{"formula": "InGaZnO4 in the amorphous state", "case": "In atom (bonded to 5 O at 2.09 to 2.25 Å), pristine structure from quench run 2", "xc": "r2SCAN with semicore states", "remark": "such values missed their lab check, which had only other elements; a learned potential made the glass", "¹¹⁵In quadrupolar coupling constant C_Q [MHz]": 338}
{"formula": "amorphous Al2O3 with 7.2 OH per nm²", "case": "reaction O-H* + Ru(tmm)(CO)3 → O-Ru(CO)3(tmm·H)* (Ru(tmm)(CO)3 = tricarbonyl(trimethylenemethane)ruthenium) at a full inhibitor layer of ethanol (bound by EtOH + OH* → C2H5O* + H2O; 5.4 per nm²), less one molecule per cell,, 1.11 nm² cell, gas at 10 Pa", "xc": "transition-state theory on optB88-vdW//r2SCAN+rVV10", "remark": "not checked against measurements; one patch of a glass that a learned potential made; the slab has a lower form; with estimated vibrations", "log k (base 10, k in s⁻¹) for the surface reaction from the adsorbed state at 250 °C": -13.8}
{"formula": "zirconium nitride (ZrN)", "sg": "No. 225", "case": "W interstitial migration", "xc": "DFT (r2SCAN)", "QTAIM charge of W in the ground-state configuration [e]": 0.44, "magnetic moment of W in the lowest-energy state [Bohr magnetons]": 0.0, "defect-induced volume change upon relaxation, lowest-energy state [Å³]": 26.3, "shortest W–N interatomic distance in the most stable configuration [Å]": 2.02, "shortest W–Zr interatomic distance in the most stable configuration [Å]": 2.28}
{"formula": "zinc-blende aluminum arsenide", "sg": "No. 216", "case": "Sn atom occupying an Al lattice site (Sn_Al), defects of charge +1 at 1 × 10²⁰ cm⁻³, no scattering by free electrons or holes", "xc": "HSE06 (partly with r2SCAN force constants) + T-matrix and Boltzmann transport", "remark": "the same calculation in r2SCAN missed its lab check on dopants that give free carriers; the defect's scattering is probably a little low", "average inverse relaxation time for phonon-defect scattering at 0.5 THz [ns⁻¹]": 0.026, "average inverse relaxation time for phonon-defect scattering at 1 THz [ns⁻¹]": 0.60, "average inverse relaxation time for phonon-defect scattering at 1.5 THz [ns⁻¹]": 6.3, "average inverse relaxation time for phonon-defect scattering at 2 THz [ns⁻¹]": 76, "average inverse relaxation time for phonon-defect scattering at 3 THz [ns⁻¹]": 52, "average inverse relaxation time for phonon-defect scattering at 4 THz [ns⁻¹]": 33}
{"formula": "hydroxylated monoclinic HfO2(-111) with terminal and bridging OH densities of 2.3 and 2.3 nm⁻² respectively", "case": "band of the Hf-O stretch of OH bonded to two Hf (mixed with the skeletal bend at Hf bonded to three Cl and three O; one mode per cell) at the reacting site before the step O-HfCl3* + H2O → O-HfCl2(OH)* + HCl (earlier: HfCl4 binds at O-H and loses Cl as HCl), 1.3 nm² surface cell", "xc": "r2SCAN+rVV10", "bond length averaged over the stretching bonds [Å]": 2.146, "Cartesian force constant of the bonded pair projected onto the bond axis [eV/Å²]": 6.4}
{"formula": "dissociation step *CH3N(CH)NH2 → *CH3NCH + *NH2 on the (0001) facet of Ru", "xc": "harmonic transition-state theory on r2SCAN+rVV10//rev-vdW-DF2", "remark": "the same calculation in rev-vdW-DF2 missed its lab check on barriers", "log10 of the rate constant of the forward reaction in s⁻¹ at 200 °C": 10.7, "log10 of the rate constant of the forward reaction in s⁻¹ at 300 °C": 11.2, "log10 of the rate constant of the forward reaction in s⁻¹ at 400 °C": 11.6, "base-10 logarithm of the per-site reverse rate constant in s⁻¹ at 300 °C and unit coverages": -5.5}
{"formula": "aqueous cleavage of the Si-O bond of Si(OH)-O at a corner of the cube Si8O12, whose other corners bear H (a cluster model of SiO2) by HF", "case": "plus 3 explicit H2O, etchant conc. 1 M, proceeding associatively", "xc": "PBE0-D3(BJ)/SMD//B3LYP-D4", "remark": "this method missed its lab check; in ωB97M-V/SMD it lies below a neighboring minimum, so is no barrier from that side", "first transition-state free energy referenced to the reactants at infinite separation (silicon–fluorine bond formation, 25 °C) [kJ/mol]": 38.6}
{"formula": "Si–N bond cleavage by F⁻ in the silicon nitride cluster model Si(OH)2F-NHSiH3 in aqueous solution", "case": "plus 3 explicit H2O, etchant conc. 1 M, proceeding associatively", "xc": "DLPNO-CCSD(T)/CBS//B3LYP-D4 plus ωB97M-V/SMD solvation", "remark": "this method missed its lab check; in ωB97M-V/SMD it lies below a neighboring minimum, so is no barrier from that side", "TS3 free energy referenced to the free reactants (H transfer, 25 °C) [kJ/mol]": 53.1, "Gibbs free energy of the fourth transition state (Si-N bond cleavage) relative to the separated reactants at 25 °C [kJ/mol]": 32.7}
{"formula": "formation of the LuI2⁺/I⁻ ion pair in electron collisions with free LuI3 molecules", "xc": "r2SCAN-D4//ωB97X-D3(BJ)", "remark": "not checked against measurements", "thermochemical threshold at 0 K [eV]": 7.57}
{"formula": "the reaction Al(CH3)3F* → Al(CH3)3* + F* on Rh(111)", "xc": "optB88-vdW//rev-vdW-DF2", "remark": "this method puts whole depositions too far uphill; a bond is so stretched that an adsorbate may be little more than its pieces; a pose with a barely broken bond is lower", "reaction energy with each species adsorbed separately [eV]": 0.30}
{"formula": "[Hf(HO2)(O2)(OH)3(H2O)]²⁻ anion in water", "case": "distorted pentagonal bipyramidal, singlet, ligand bound by 3 O, protonated at O; ligand, in any protonation state: peroxide", "xc": "B3LYP-D4/C-PCM with no outer waters", "bond distance d(O–H) for the H with the most positive atomic charge [Å]": 0.970, "zero-point vibrational energy (ZPVE) [kJ/mol]": 216.7, "CN of Hf": 7}
{"formula": "O₂Si-back-bonded Si dangling bond near the SiO2/Si(110) interface", "case": "1.4 Å into the amorphous SiO2 from interface 1, total charge 0, reaction: Si• + H2 → Si-H + H", "xc": "DFT (r2SCAN)", "remark": "one path at one site in one model; the released atom ends up bonded, not free; the same calculation in HSE06 missed its lab check", "Ea,fwd [eV]": 0.82, "reverse energy barrier [eV]": 0.78, "reaction energy, ΔE [eV]": 0.04}
{"formula": "H2S + holey h-BN system (one molecule on a free-standing single layer, six atoms of one ring removed, 6 rim atoms bearing one H apiece)", "xc": "transition-state theory on r2SCAN+rVV10", "remark": "not checked against measurements; rough, by a factor of ten or more; no tunnelling", "log10(k/s⁻¹) for crossing the permeation barrier, per pore, from the gas at 1 bar and 25 °C": -32.0, "log10 of the pre-exponential factor in s⁻¹ for permeation per pore from the gas at 1 bar and 25 °C": 2.9, "log10(k/s⁻¹) for crossing the permeation barrier, per pore, from the gas at 1 bar and 400 °C": -11.7, "log10 of the pre-exponential factor in s⁻¹ for permeation per pore from the gas at 1 bar and 400 °C": 3.7}
{"formula": "gaseous Ti(SiBrCl2)Br3", "xc": "ωB97X-D3(BJ)", "electric dipole magnitude [D]": 1.63}
{"formula": "cleavage of hydrogen from surface-bound CH2CHC, with CHCHC and H both staying adsorbed, on TaSi2(10-12) terminated by silicon", "xc": "rev-vdW-DF2", "remark": "not checked against measurements; the surface itself rearranges", "reaction energy with each species adsorbed separately [eV]": -0.35}
{"formula": "amorphous hydrogenated silicon carbonitride (a-SiCN:H) containing 39 at.% hydrogen (Si36N22C28H54 model)", "case": "one HF molecule, guest at the transition state in a single cell's bottleneck, centred 1.91 Å from the closest atom of the undisturbed network, shortest nonbonded contact H···H = 1.88 Å", "xc": "r2SCAN+rVV10", "remark": "the glass is a bond-switching model; for the intact gas, which may also react with the glass", "harmonic wavenumber ν̃ of the highest-frequency guest mode in a rigid glass matrix [cm⁻¹]": 3940, "ω_harm of the guest (2nd highest mode, fixed host) [cm⁻¹]": 310, "3rd highest harmonic frequency of the guest (host atoms fixed) [cm⁻¹]": 160, "harmonic vibrational frequency of the guest's 4th highest mode with the glass atoms frozen [cm⁻¹]": 120, "harmonic vibrational frequency of the guest's 5th highest mode with the glass atoms frozen [cm⁻¹]": 80}
{"formula": "gas-phase dissociation InMe2(SiCl3) → InMe2 + SiCl3", "xc": "B2GP-PLYP-D3(BJ)//ωB97X-D3(BJ)", "remark": "not checked against measurements", "D_0 [eV]": 2.84}
{"formula": "amorphous SiO2 with a surface OH concentration of 4.1 × 10¹⁴ cm⁻²", "case": "etch step (*O)3Si(OH) + SF4(g) → (*O)3SiF + SF3(OH)(g) (SF4 replacing OH), four-coordinate silicon site, initial bond distances to oxygen 1.59, 1.61, 1.64 and 1.65 Å, 1.45 nm² cell", "xc": "transition-state theory on ωB97M-V//r2SCAN+rVV10 with a CCSD(T) cluster correction", "remark": "r2SCAN+rVV10 missed its lab check on barriers; one patch of a glass that a learned potential made; one site of one small amorphous model; the surface is metastable, as it has a lower form", "log10 of the rate per vacant site in s⁻¹ for barrier crossing from the gas phase, 1 Torr and 25 °C": -14.1, "log10 of the rate per vacant site in s⁻¹ for barrier crossing from the gas phase, 1 Torr and 250 °C": -7.7, "log10 of the rate per vacant site in s⁻¹ for barrier crossing from the gas phase, 1 Torr and 600 °C": -4.1, "log10 of the first-order rate constant in s⁻¹ for reaction of the adsorbed reactant at 25 °C": -9.3, "log10 of the first-order rate constant in s⁻¹ for reaction of the adsorbed reactant at 250 °C": -0.2, "log10 of the first-order rate constant in s⁻¹ for reaction of the adsorbed reactant at 600 °C": 4.7}
{"formula": "CH2N/Cu(111)", "xc": "r2SCAN+rVV10//rev-vdW-DF2", "remark": "the same calculation in rev-vdW-DF2 missed its lab check", "formation energy E_f with respect to gaseous CH4, NH3 and H2 [eV]": 2.11}
{"formula": "adsorbate-free Mo (110) facet", "case": "C atom (in C2H5; bonded to 2 H and C, and to 3 Mo of the surface) of the adsorbed product of the step ZnEt2 → ZnEt* + Et*, surface coverage 0.89 nm⁻²", "xc": "PBEsol ΔSCF on r2SCAN+rVV10 geometries", "remark": "its lab check passed, but had no case like this; the product may have lower forms", "C 1s binding energy (referenced to the Fermi level, calibrated to one measured line) [eV]": 284.70}
{"formula": "the reaction TiI3* → TiI2* + I* on Si/Ti-terminated Ti5Si3(0001)", "xc": "harmonic transition-state theory on RPBE//rev-vdW-DF2", "remark": "its magnetic state may differ from rev-vdW-DF2's; the saddle is mainly another motion than the bond's breaking", "log10 of the rate constant of the forward reaction in s⁻¹ at 200 °C": 11.4, "log10 of the rate constant of the forward reaction in s⁻¹ at 300 °C": 11.6, "log10 of the rate constant of the forward reaction in s⁻¹ at 400 °C": 11.7}
{"formula": "amorphous Al2O3 on amorphous In3GaZn2O8", "case": "O vacancy with added NH (charge 0; 1.1 Å into the amorphous In3GaZn2O8 from the interface; nearest its centre are N at 0.5 Å, H at 0.5 Å and Ga at 2.1 Å) in a stack", "xc": "PBEsol on HSE06 geometries", "remark": "atoms' shifts narrowly missed their lab check; one small model of the interface", "initial-state contribution to the defect-induced Ga 2p binding-energy shift of an atom 2.1 Å from the defect's center [eV]": -0.09, "initial-state contribution to the defect-induced Zn 2p binding-energy shift of an atom 2.1 Å from the defect's center [eV]": -0.20, "initial-state contribution to the defect-induced Al 2p binding-energy shift of an atom 2.2 Å from the defect's center [eV]": -0.11, "initial-state contribution to the defect-induced O 1s binding-energy shift of an atom 2.6 Å from the defect's center [eV]": 0.03, "initial-state contribution to the defect-induced O 1s binding-energy shift of an atom 2.8 Å from the defect's center [eV]": -0.09, "change in O 1s binding energy on introducing the defect (initial-state model, single atom, lower in value of 2 kinds of site 2.9 Å from the defect centre) [eV]": -0.12}
{"formula": "a-TiO2 with an OH site density of 4.1 sites/nm²", "case": "reaction O-H* + MoO2Cl2 → O-MoO2Cl* + HCl, 1.46 nm² supercell, gas pressure 10 Pa", "xc": "transition-state theory on r2SCAN+rVV10", "remark": "not checked against measurements; one patch of a glass that a learned potential made", "Arrhenius activation energy for product desorption into the gas phase at 250 °C [eV]": 0.39, "log10 of the prefactor of desorption of the gaseous product in s⁻¹ at 250 °C": 15.2, "log10 of the desorption rate constant of the gaseous product in s⁻¹ at 250 °C": 11.5}
{"formula": "amorphous In-Ga-Zn oxide (In:Ga:Zn = 2:1:2)", "case": "O atom (neighbours Zn at 1.97 Å (which has 4 O), In at 2.13 Å (5 O), In at 2.20 Å (4 O), In at 2.25 Å (6 O); 3.09 Å from the defect) at an O vacancy holding one H (charge 0; as H on metal; the missing O was bonded to 2 In and 1 Zn; nearest metals Zn at 1.8 Å, In at 2.1 Å, In at 2.4 Å, Zn at 2.9 Å and Ga at 3.6 Å)", "xc": "DFT (r2SCAN)", "remark": "not checked against measurements; a learned potential made the glass; this form is never the stable one in HSE06", "A_iso(¹⁷O) [MHz]": -78.0, "¹⁷O HFC tensor principal value of least magnitude [MHz]": -57.0, "intermediate-magnitude ¹⁷O A-tensor principal component [MHz]": -57.0, "principal ¹⁷O hyperfine coupling constant of largest magnitude [MHz]": -119}